Computed values

At the HSE06 level, tetragonal Al₅Cu₂Ru₃ in P4/mmm shows a computed electronic band gap of 0.0 eV.
At the LDA level, trigonal Hf₃Se₅Te₃Ti in P3m1 (remark: doubtful: it includes the strain energy of another functional's geometry) shows a heat of formation of -1.1 eV atom⁻¹.
At the PET-MAD-S 1.6 (machine-learned potential) level, tetragonal CuMgZr₂ in P4mm shows a cell volume per atom of 20 Å³ per atom.
At the HSE06 level, Be2Ge2P3Bi in C2 shows a computed direct gap Eg,dir of 1.212 eV and a harmonic average of the effective mass of holes over crystal directions of 0.208 m₀.
According to PBEsol, cubic F₆HfHg in Fm3̄m has a conduction-band effective mass of 0.68 m₀.
According to HSE06, tetragonal AuIn₅ in P4/mmm has a heat of formation of -0.1 eV atom⁻¹.
According to BLYP+D3(BJ), monoclinic Cd₄MgSe₅TeZn in Cm has a conduction-band effective mass of 0.09 m₀.
At the MACE-MPA-0 (machine-learned potential) level, orthorhombic Hf₃InV₂ in Cmmm shows a lowest optical phonon frequency at Γ (imaginary shown as negative) of 51.41 cm⁻¹.
According to r2SCAN, orthorhombic MgO₃V in Cmcm (-2% axial strain in the [001] direction) has a maximum local spin moment of 0.788 μB, a strain energy of 3.681 meV atom⁻¹ and a uniaxial normal stress (compression negative) of -4.258 GPa.
At the MACE-MPA-0 (machine-learned potential) level, WSi in P213 shows a lowest optical phonon frequency at Γ (imaginary shown as negative) of 86.22 cm⁻¹.
According to HSE06, monoclinic Al₂InN₄Sc in C2/m has a computed direct gap Eg,dir of 3.288 eV.
According to HSE06+D3(BJ), rhombohedral Ga₃InSe₂Te₂ in R3m (under biaxial strain of -0.5% in the (0001) plane) (remark: without LO-TO splitting) has a top zone-centre optical mode of 303 cm⁻¹.